Within r²SCAN shifted to the HSE06 gap, BaSiN2 in Pnma is found to have an onset of direct absorption at 1 per μm of 3.54 eV, a calculated onset above band gap of 0.53 eV, an onset of direct absorption at 10 per μm of 3.87 eV, a direct absorption at 589 nm of 0.00 per μm and an efficiency of an ideal solar cell 0.5 μm thick by direct absorption of 1.2 %.
Within r²SCAN shifted to the HSE06 gap, SrTa2O11P2 in R-3m, No. 166 is found to have an onset of direct absorption at 1 per μm of 4.53 eV, a calculated onset above band gap of 0.30 eV, an onset of direct absorption at 10 per μm of 4.94 eV, a direct absorption at 589 nm of 0.00 per μm and an efficiency of an ideal solar cell 0.5 μm thick by direct absorption of 0.0 %.
Within r²SCAN shifted to the HSE06 gap, Cu12Mo3O36S5 in Pm, No. 6 is found to have an onset of direct absorption at 1 per μm of 3.06 eV, a calculated onset above band gap of 0.18 eV, an onset of direct absorption at 10 per μm of 3.59 eV, a direct absorption at 589 nm of 0.00 per μm and an efficiency of an ideal solar cell 0.5 μm thick by direct absorption of 3.5 %.
InO3H3 in R-3, No. 148 was studied in r²SCAN shifted to the HSE06 gap, where its onset of direct absorption at 1 per μm equals 5.28 eV, its calculated onset above band gap equals 0.65 eV, its onset of direct absorption at 10 per μm equals 5.80 eV, its direct absorption at 589 nm equals 0.00 per μm and its efficiency of an ideal solar cell 0.5 μm thick by direct absorption equals 0.0 %.